First-principles data

Within DFT (r2SCAN), La diffusing interstitially in zinc-blende ZnS (path: the lowest for long-range travel, charge +3) (remark: not checked against measurements) is found to have a diffusion barrier at +1.5% volume change under isotropic (hydrostatic) strain of 0.876 eV, an Em at -2% biaxial (001) in-plane strain, most favourable orientation of 0.905 eV and a diffusion barrier for the most favourable orientation under uniaxial [110] loading, strain -1% of 0.905 eV.